Simulation summary

According to RPBE on r²SCAN+rVV10 geometries, a shorted capacitor of tetragonal (P4mm) PbZr0.5Ti0.5O3 (001) between Ag(001) electrodes (17 cation planes thick, ending in (Zr,Ti)O2, ordered alloy, fcc Ag strained to fit the film, abrupt single-domain model) (remark: not checked against measurements; sensitive to the k-mesh; a band edge is near the Fermi level in r2SCAN+rVV10, so carriers may spill into the film) has an out-of-plane electric field in the film (negative if it opposes the polarization) of -4.5 MV/cm. According to PBE0-D3(BJ)//ωB97X-D3(BJ), the reaction SnCl₃(OCH₂CF₃)(g) → SnCl₂(OCH₂CF₃)(g) + Cl(g) (remark: not checked against measurements) has a bond dissociation energy at 0 K of 3.45 eV. At the rev-vdW-DF2 level, Al(ads) on Mo(321) predosed with Al to 5.4 atoms per nm² (1.11 nm² of surface per periodic cell) shows a net Bader charge on the adsorbate of 0.38 e, a work function change on adsorption of -0.08 eV and a highest harmonic wavenumber of the adsorbate of 255 cm-1. According to HISS, O at an interstitial site in amorphous Ga-Zn oxide (Ga:Zn = 5:1 at. ratio) (at a site where it rests at charge 0 as a peroxide ion, with O bonded to Ga at 1.84 Å, and O bonded to Ga at 1.87 Å, Ga at 1.93 Å, Fermi level at the conduction band minimum, against ½O2) (remark: a learned potential made the glass; not checked against measurements, and a related check on crystals missed; one site in one model) has a formation energy (charge 0) of 1.30 eV and a formation energy (charge -2) of -2.95 eV. According to ωB97M-V/SMD//B3LYP-D4 with no outer waters, [Ag(OH)₂]- in aqueous media (linear coordination, spin singlet) has an intrinsic atomic orbital charge on Ag of 0.62 e, a mean intrinsic atomic orbital charge per hydroxide ligand of -0.81 e and an intrinsic atomic orbital charge on the most positive H of 0.364 e. At the ωB97M-V//ωB97X-D3(BJ) level, the gas-phase reaction CrI₂⁻ → CrI⁻ + I (remark: not checked against measurements; a ground state's spin is unsure) shows a dissociation energy at 0 K of 4.08 eV. At the harmonic transition-state theory on RPBE//rev-vdW-DF2 level, the surface reaction TaF₅_ads + Al_ads → TaF₄_ads + AlF_ads on Al-terminated Al₃Ta(110) shows a log10 of the forward rate constant in s⁻¹ (200 °C, per site at unit coverages) of 7.6, a log10 of the forward rate constant in s⁻¹ (300 °C, per site at unit coverages) of 8.7, a log10 of the forward rate constant in s⁻¹ (400 °C, per site at unit coverages) of 9.4 and a log10 of the backward rate constant in s⁻¹ (300 °C, per site at unit coverages) of 5.4. According to HSE06 ΔSCF on r²SCAN geometries, a Ga atom (neighbours O at 1.83, 1.85 and 1.89 Å; H at 1.64 Å; nearest metal In at 3.16 Å; 1.64 Å from the defect) at an O vacancy holding two H (charge 0; as two H on metals; the missing O was bonded to 1 In and 2 Ga; nearest metals Ga at 1.9 Å, Ga at 2.0 Å, In at 2.2 Å, In at 3.5 Å and Ga at 3.7 Å) in amorphous In-Ga-O with In:Ga = 1:1 (remark: not checked against measurements; a learned potential made the glass) has a core-level Ga 2p binding-energy shift (relative to its element's mean in the defect-free film) of 0.14 eV.